Task: estimate the DFT-HSE06 result for Hf-site In near the a-HfO2/a-InGaZn4O7 interface (interface 2, depth 6.0 Å into a-HfO2, 6 oxygen neighbors) (remark: one site in one model; involves a charge at which the stack's own anions bond to each other; this method missed its lab check).
Answer: E(+1/-1) − EV, with EV of amorphous InGaZn4O7 1.67 eV, CTL (+1/-1) depth below the a-InGaZn4O7 CBM 0.80 eV, E(+1/-1) − EV, with EV of amorphous HfO2 1.52 eV and CTL (+1/-1) depth below the a-HfO2 CBM 4.03 eV

Q: What does HISS give for C on O's site with added H near the interface of amorphous Al2O3 on amorphous InGaZn4O7 (1.9 Å into the amorphous InGaZn4O7 from interface 1) (remark: one site in one model; one charge is only metastable; the glass itself may hold the carrier; the passivant doesn't stay bonded at the defect; includes a wider rearrangement of the stack; an unsure charge correction; the same calculation in HSE06 missed its lab check)?
A: The E(+7/+5) − EV, with EV of amorphous InGaZn4O7 is 3.80 eV and the E(+5/+4) − EV, with EV of amorphous InGaZn4O7 is 4.17 eV.